Computed values

formula	case	method	remark	result
Ti_2/O-TiN(111) (full O layer on the next N sites)	most stable structure that is 3D or stands on the surface	r2SCAN+rVV10	an idealized termination	shortest Ti-Ti distance within the cluster 2.74 Å; shortest distance to a surface O atom 1.90 Å; net Bader charge on the cluster 1.66 e; net Hirshfeld spin moment on the cluster 3.0 μB; adhesion energy against the free cluster frozen in this shape (positive if bound) 5.31 eV
Ti_5 on clean Si(100)-p(2×2) with buckled dimers	most stable structure that is 3D or stands on the surface	r2SCAN+rVV10	an atom lies within the surface	shortest Ti-Ti distance within the cluster 2.57 Å; shortest distance to a surface Si atom 2.52 Å; net Bader charge on the cluster 4.24 e; net Hirshfeld spin moment on the cluster 2.3 μB; adhesion energy against the free cluster frozen in this shape (positive if bound) 15.52 eV